Compound & Space group & Functional & Result \\
\hline
ordered SrS0.5Se0.5 & R-3m & PET-OMAD-S (machine-learned potential) & energy relative to the P4/mmm structure -8.33 meV/atom \\
LiMgTlF4 (lithium magnesium thallium fluoride) & I4mm & optB88-vdW & formation energy -2.97 eV per atom \\